DFT-r2SCAN predicts that FeOSe (P2_1/c) has a mean onsite force constant of the iron atoms of 95 N/m, a mean onsite force constant of the oxygen atoms of 97 N/m and a mean onsite force constant of the selenium atoms of 134 N/m. DFT-r2SCAN predicts that hafnium titanium carbide (HfTi3C4) (Pm-3m) has a mean onsite force constant of the hafnium atoms of 404 N/m, a mean onsite force constant of the titanium atoms of 248 N/m and a mean onsite force constant of the carbon atoms of 242 N/m. DFT-r2SCAN gives barium gadolinium oxide (BaGdO2) (R-3m) a mean onsite force constant of the barium atoms of 94 N/m, a mean onsite force constant of the gadolinium atoms of 169 N/m and a mean onsite force constant of the oxygen atoms of 97 N/m. r²SCAN+rVV10 gives laitakarite (Bi4Se3) (R-3m) a mean onsite force constant of the bismuth atoms of 85 N/m and a mean onsite force constant of the selenium atoms of 64 N/m. DFT-r2SCAN gives rankinite (Ca3O7Si2) a mean onsite force constant of the calcium atoms of 133 N/m, a mean onsite force constant of the silicon atoms of 761 N/m and a mean onsite force constant of the oxygen atoms of 288 N/m. DFT-r2SCAN predicts that niobium cobalt aluminum antimonide (Nb2Co2AlSb) (I-42d) has a mean onsite force constant of the niobium atoms of 226 N/m, a mean onsite force constant of the cobalt atoms of 205 N/m, a mean onsite force constant of the aluminum atoms of 156 N/m and a mean onsite force constant of the antimony atoms of 230 N/m. DFT-r2SCAN predicts that NaHF2 (R-3m) has a mean onsite force constant of the sodium atoms of 65 N/m, a mean onsite force constant of the hydrogen atoms of 104 N/m and a mean onsite force constant of the fluorine atoms of 136 N/m. DFT-r2SCAN gives Bi2O2S (Pnnm) a mean onsite force constant of the bismuth atoms of 147 N/m, a mean onsite force constant of the oxygen atoms of 136 N/m and a mean onsite force constant of the sulfur atoms of 52 N/m. r²SCAN+rVV10 predicts that SnSiO3 (R-3) has a mean onsite force constant of the tin atoms of 191 N/m, a mean onsite force constant of the silicon atoms of 509 N/m and a mean onsite force constant of the oxygen atoms of 311 N/m. DFT-r2SCAN gives BGd3O9W (P6_3) a mean onsite force constant of the gadolinium atoms of 207 N/m, a mean onsite force constant of the tungsten atoms of 673 N/m, a mean onsite force constant of the boron atoms of 642 N/m and a mean onsite force constant of the oxygen atoms of 251 N/m. DFT-r2SCAN gives Ge3Ni4Si (P2_1/m) a mean onsite force constant of the nickel atoms of 147 N/m, a mean onsite force constant of the germanium atoms of 159 N/m and a mean onsite force constant of the silicon atoms of 155 N/m. DFT-r2SCAN gives SrGaAlS4 (P4/nbm) a mean onsite force constant of the strontium atoms of 58 N/m, a mean onsite force constant of the gallium atoms of 184 N/m, a mean onsite force constant of the aluminum atoms of 226 N/m and a mean onsite force constant of the sulfur atoms of 140 N/m. r²SCAN+rVV10 gives BaPRbS4 (Pnma) a mean onsite force constant of the rubidium atoms of 22 N/m, a mean onsite force constant of the barium atoms of 74 N/m, a mean onsite force constant of the phosphorus atoms of 383 N/m and a mean onsite force constant of the sulfur atoms of 137 N/m. r²SCAN+rVV10 predicts that PSbSnZn (Cc) has a mean onsite force constant of the zinc atoms of 101 N/m, a mean onsite force constant of the tin atoms of 161 N/m, a mean onsite force constant of the antimony atoms of 141 N/m and a mean onsite force constant of the phosphorus atoms of 162 N/m. DFT-r2SCAN predicts that Cu6S8SiW (P6_3mc) has a mean onsite force constant of the copper atoms of 80 N/m, a mean onsite force constant of the tungsten atoms of 481 N/m, a mean onsite force constant of the silicon atoms of 264 N/m and a mean onsite force constant of the sulfur atoms of 174 N/m. DFT-r2SCAN predicts that L12 AgPt3 has a mean onsite force constant of the platinum atoms of 154 N/m and a mean onsite force constant of the silver atoms of 168 N/m. DFT-r2SCAN predicts that calcium nitride (CaN2) (I4/mmm) has a mean onsite force constant of the calcium atoms of 96 N/m and a mean onsite force constant of the nitrogen atoms of 328 N/m. DFT-r2SCAN predicts that tetragonal O4PY has a mean onsite force constant of the yttrium atoms of 252 N/m, a mean onsite force constant of the phosphorus atoms of 1010 N/m and a mean onsite force constant of the oxygen atoms of 341 N/m. DFT-r2SCAN gives CuLaSSe (P2_1/c) a mean onsite force constant of the lanthanum atoms of 114 N/m, a mean onsite force constant of the copper atoms of 53 N/m, a mean onsite force constant of the selenium atoms of 94 N/m and a mean onsite force constant of the sulfur atoms of 114 N/m. DFT-r2SCAN gives tungsten germanide (WGe2) (Pnma) a mean onsite force constant of the tungsten atoms of 302 N/m and a mean onsite force constant of the germanium atoms of 189 N/m. r²SCAN+rVV10 predicts that BrGdHN (P6_3mc) has a mean onsite force constant of the gadolinium atoms of 189 N/m, a mean onsite force constant of the nitrogen atoms of 342 N/m, a mean onsite force constant of the hydrogen atoms of 229 N/m and a mean onsite force constant of the bromine atoms of 61 N/m. r²SCAN+rVV10 predicts that silver magnesium indium telluride (AgMg2InTe4) (I-42m) has a mean onsite force constant of the silver atoms of 48 N/m, a mean onsite force constant of the magnesium atoms of 80 N/m, a mean onsite force constant of the indium atoms of 118 N/m and a mean onsite force constant of the tellurium atoms of 102 N/m. r²SCAN+rVV10 predicts that thallium tin chloride (TlSn2Cl5) (I4/mcm) has a mean onsite force constant of the thallium atoms of 21 N/m, a mean onsite force constant of the tin atoms of 70 N/m and a mean onsite force constant of the chlorine atoms of 46 N/m. r²SCAN+U gives calcium chromium oxide (Ca3Cr2O7) (Cmc2_1) a mean onsite force constant of the calcium atoms of 122 N/m, a mean onsite force constant of the chromium atoms of 385 N/m and a mean onsite force constant of the oxygen atoms of 192 N/m. DFT-r2SCAN gives pyrite-type F2Mg a mean onsite force constant of the magnesium atoms of 174 N/m and a mean onsite force constant of the fluorine atoms of 128 N/m. DFT-r2SCAN gives barium magnesium rhodium oxide (Ba3MgRh2O9) (P6_3/mmc) a mean onsite force constant of the barium atoms of 84 N/m, a mean onsite force constant of the magnesium atoms of 136 N/m, a mean onsite force constant of the rhodium atoms of 565 N/m and a mean onsite force constant of the oxygen atoms of 162 N/m. DFT-r2SCAN predicts that aluminum rhodium fluoride (AlRhF6) (R-3) has a mean onsite force constant of the aluminum atoms of 357 N/m, a mean onsite force constant of the rhodium atoms of 590 N/m and a mean onsite force constant of the fluorine atoms of 180 N/m. DFT-r2SCAN gives lithium calcium osmium oxide (LiCa3OsO6) (R-3c) a mean onsite force constant of the lithium atoms of 40 N/m, a mean onsite force constant of the calcium atoms of 126 N/m, a mean onsite force constant of the osmium atoms of 695 N/m and a mean onsite force constant of the oxygen atoms of 184 N/m. r²SCAN+U gives barium molybdenum oxide (BaMoO3) (C222_1) a mean onsite force constant of the barium atoms of 77 N/m, a mean onsite force constant of the molybdenum atoms of 410 N/m and a mean onsite force constant of the oxygen atoms of 169 N/m. r²SCAN+rVV10 gives zinc-blende MgSe (F-43m) a mean onsite force constant of the magnesium atoms of 100 N/m and a mean onsite force constant of the selenium atoms of 113 N/m. r²SCAN+rVV10 predicts that hafnium zirconium sulfide (HfZr3S8) (R-3m) has a mean onsite force constant of the hafnium atoms of 183 N/m, a mean onsite force constant of the zirconium atoms of 175 N/m and a mean onsite force constant of the sulfur atoms of 130 N/m. r²SCAN+rVV10 predicts that Ga2STe2 (Cc) has a mean onsite force constant of the gallium atoms of 139 N/m, a mean onsite force constant of the tellurium atoms of 113 N/m and a mean onsite force constant of the sulfur atoms of 130 N/m.